Simulation summary

We ran rev-vdW-DF2//r2SCAN+rVV10 on the removal of one surface atom as Ir(g) on Ir(100) + 0.9 Br/nm² (adsorbed on the bare surface) (simulation cell with a 1.18 nm² cross-section parallel to the surface) (remark: not checked against measurements; an upper bound) and found that its lowest removal energy found among the sites, with any ligands supplied by the surface is 8.03 eV.